DFT results

AlN, layered hexagonal, buckling suppressed by constraint, cation-site dopants Mg (8.33%) and Ti (8.33%), clamped to the wurtzite phase's (0001) plane at +3% biaxial strain, one quasi-random Al40Mg4Ti4N48 cell | r2SCAN+rVV10 (remark: the same calculation in HSE06 missed its lab check) | calculated VBM–CBM gap (counting any defect levels) 1.4 eV
gadolinium- and silicon-doped Pca2_1 Hf₀.₅Zr₀.₅O₂ with the two dopants on 6.25% and 3.12% of the cation sites respectively and 1.56% of the O sites vacant for charge compensation, stress-free, one quasi-random Zr15Hf14Gd2SiO63 cell | HSE06 (remark: not checked against measurements; 4f levels left out) | calculated VBM–CBM gap (counting any defect levels) 5.3 eV
(001) SrTiO₃/CaTiO₃ perovskite SL, 1 and 3 cation planes in turn, stress-free, space group Pmc21 | LDA (remark: not checked against measurements) | calculated VBM–CBM gap 2.4 eV
rock-salt MgO supercell with 6 of its 16 Mg atoms replaced by Be, one quasi-random cell, stress-free, space group P1 | r2SCAN+rVV10 (remark: not checked against measurements; the rock-salt cell is probably only metastable; the rock-salt cell is far from its ideal form) | calculated VBM–CBM gap 4.4 eV
wz-Zn₀.₆₇Mg₀.₃₃O with In and compensating vacancies on 4.17% and 2.08% of the cation lattice sites, respectively, stress-free, one quasi-random Zn29Mg16In2O48 cell, uniform polarization reversal through the layered hexagonal structure | HSE06 on r2SCAN+rVV10 geometries | calculated VBM–CBM gap (at the transition state) 3.1 eV
polar orthorhombic (Pca21) Hf₀.₅Zr₀.₅O₂ with Ca on 3.12% of the cation sites and Ta on 6.25% of the cation sites, stress-free, one quasi-random Zr15Hf14Ta2CaO64 cell, uniform polarization reversal with the polar and spacer layers swapping roles | HSE06 on r2SCAN+rVV10 geometries (remark: another path to the same state is lower) | calculated VBM–CBM gap (at the transition state) 5.8 eV
polar orthorhombic (Pca21) Hf0.5Zr0.5O2 with Ge on 3.12% of the cation sites and Ce on 3.12% of the cation sites, stress-free, one quasi-random Hf15Zr15GeCeO64 cell | r2SCAN (remark: not checked against measurements) | calculated VBM–CBM gap (counting any defect levels) 2.3 eV
wz-GaN:Mg,Sn with 16.7% Mg and 16.7% Sn as percentages of all cation sites, stress-free, one quasi-random Ga32Mg8Sn8N48 cell, lowest unconstrained path found for polarization reversal in 48 formula units | HSE06 on r2SCAN+rVV10 geometries | calculated VBM–CBM gap (at the transition state) 1.9 eV
AlN, layered hexagonal, buckling suppressed by constraint, Y dopant on 8.33% of cation sites, clamped to the wurtzite phase's (0001) plane at 0% biaxial strain, one quasi-random Al44Y4N48 cell | r2SCAN+rVV10 (remark: the same calculation in HSE06 missed its lab check) | calculated VBM–CBM gap (counting any defect levels) 3.1 eV
monoclinic (P21/c) HfO2 with Sc on 9.38% of the cation sites and V on 9.38% of the cation sites, stress-free, one quasi-random Hf26Sc3V3O64 cell | PBEsol (remark: not checked against measurements) | calculated VBM–CBM gap (counting any defect levels) 1.8 eV
a 4-layer stack of MoSi2N4 in AbBcBbA CaAbAaC AbBcBbA BcCaCcB stacking, sites lettered from the bottom, anions in capitals | optB86b-vdW (remark: not checked against measurements) | calculated VBM–CBM gap 1.4 eV
zinc-blende-type AlN alloyed with Mg and Mo at cation fractions of 37.5% and 12.5%, respectively, stress-free, one quasi-random Al24Mg18Mo6N48 cell | r2SCAN+rVV10 (remark: the same calculation in HSE06 missed its lab check) | calculated VBM–CBM gap (counting any defect levels) 0.6 eV
polar orthorhombic (Pca21) ZrO₂ with Zn on 3.12% of the cation sites and Mo on 3.12% of the cation sites, stress-free, one quasi-random Zr30ZnMoO64 cell | HSE06 on r2SCAN+rVV10 geometries (remark: not checked against measurements) | calculated VBM–CBM gap (counting any defect levels) 3.1 eV
zinc-blende-type AlN alloyed with Ca and Sn at cation fractions of 4.17% and 4.17%, respectively, stress-free, one quasi-random Al44Ca2Sn2N48 cell | HSE06 on r2SCAN+rVV10 geometries (remark: this method missed its lab check) | calculated VBM–CBM gap (counting any defect levels) 3.2 eV
B1 MgO with 2 of its Mg atoms replaced by Ga and 1 Mg site left vacant, in 16 formula units, lowest arrangement found, stress-free, space group I4/mmm | r2SCAN+rVV10 (remark: not checked against measurements) | calculated VBM–CBM gap 4.9 eV
heterobilayer of ZrSSe over SnSe₂, stacked AbC BaC, with atomic planes Se, Zr, S from the bottom up in the upper layer, sites lettered from the bottom, anions in capitals, strained to a common lattice | LDA (remark: not checked against measurements) | calculated VBM–CBM gap 0.6 eV
polar orthorhombic (Pca21) Hf0.25Zr0.75O2 with Ca on 3.12% of the cation sites and compensating vacancies on 1.56% of the O sites, stress-free, one quasi-random Zr24Hf7CaO63 cell, lowest unconstrained path found for polarization reversal in 32 formula units | HSE06 on r2SCAN+rVV10 geometries | calculated VBM–CBM gap (at the transition state) 5.5 eV
AP-InS/SnSe₂ with GaSe-type InS above SnSe₂, AbC BaaB stacking, sites lettered from the bottom, anions in capitals, strained to a common lattice | rev-vdW-DF2 with spin-orbit coupling (remark: not checked against measurements) | calculated VBM–CBM gap 0.6 eV
tetragonal (P42/nmc) ZrO2 with Ge on 3.12% of the cation sites and Sn on 3.12% of the cation sites, stress-free, one quasi-random Zr30GeSnO64 cell | HSE06 (remark: not checked against measurements) | calculated VBM–CBM gap (counting any defect levels) 5.7 eV
P42/nmc-phase ZrO₂ whose cation sites are 12.5% Y and whose O sites are 3.12% vacant, the vacancies compensating the dopant, clamped to the polar phase's (001) plane at -2% biaxial strain, in its own lowest orientation, one quasi-random Zr28Y4O62 cell | r2SCAN (remark: not checked against measurements) | calculated VBM–CBM gap (counting any defect levels) 4.4 eV
anatase TiO2 with 3 Ta for Ti and 1 Li for Ti in 16 formula units, lowest arrangement found, stress-free, space group Pmm2 | DD-PBE0 on r2SCAN+rVV10 geometries (remark: not checked against measurements) | calculated VBM–CBM gap 3.6 eV
AlN, layered hexagonal, buckling suppressed by constraint, cation-site dopants Zn (16.7%) and Hf (16.7%), clamped to the wurtzite phase's (0001) plane at -3% biaxial strain, one quasi-random Al32Zn8Hf8N48 cell | r2SCAN+rVV10 (remark: the same calculation in HSE06 missed its lab check) | calculated VBM–CBM gap (counting any defect levels) 2.4 eV
perovskite-type CaTiO₃ in which sodium replaces 1 of the calcium atoms and niobium replaces 1 of the titanium atoms in 8 formula units, one quasi-random cell, stress-free, space group P1 | PBEsol (remark: not checked against measurements) | calculated VBM–CBM gap 2.5 eV
P42/nmc-phase Hf₀.₅Zr₀.₅O₂ whose cation sites are 12.5% Gd and whose O sites are 3.12% vacant, the vacancies compensating the dopant, clamped to the polar phase's (001) plane at 0% biaxial strain, in its own lowest orientation, one quasi-random Hf14Zr14Gd4O62 cell | HSE06 on r2SCAN+rVV10 geometries (remark: not checked against measurements; the tetragonal cell is distorted, and is tetragonal only on average; 4f levels left out) | calculated VBM–CBM gap (counting any defect levels) 5.5 eV